First-principles data

| formula | symmetry | case | measured | method | result |
|---|---|---|---|---|---|
| TiCuCoAl | F-43m | in the unit cell of TiIrCoAl | - | PET-OMat-S (machine-learned potential) | minimum optical phonon frequency ω_min at the Γ point (imaginary modes negative) 105.0 cm^-1 |
| RuPt2Zn | P4/mmm | - | - | SCAN | E_form -0.14 eV atom⁻¹ |
| LaScNi2Sn2 | P-3m1 | - | - | HSE | calculated E_gap 0.00 eV |
| MgSiO3 post-perovskite | - | - | MgSiO3 (enstatite, Pbca): band gap 8.8 eV (300 K, normal-incidence specular reflectance) | DSH | calculated minimum vertical band gap 8.665 eV |